PET-OMAD-S (machine-learned potential) gives ordered LaSb0.5As0.5 in P4/mmm, #123 a K0 of 69 GPa. DFT-HSE06 gives NbV4W in F-43m, #216 a K0 of 242 GPa.